First-principles data

r²SCAN molecular dynamics predicts that the oxygen recoil atom in indium gallium zinc oxide (layered, Ga/Zn-ordered structure, axes b < a < c, bonded to 3 In and 1 Zn, 182-atom cell at 0 K, kicked along [0.04 1 0.49], 31° from pointing at a bonded neighbour, on a line that passes 1.1 Å from the O atom 2.6 Å ahead, one trajectory after a recoil of 20.6 eV) (remark: may be off, as a trajectory didn't conserve energy well) has a PKA displacement at t = 28.57 fs of 2.49 Å, a PKA displacement at t = 42.39 fs of 3.26 Å, a PKA displacement at t = 64.94 fs of 3.88 Å, a PKA displacement at t = 94.82 fs of 3.91 Å, a PKA displacement at t = 139.4 fs of 3.48 Å and a PKA displacement at t = 210.13 fs of 3.86 Å.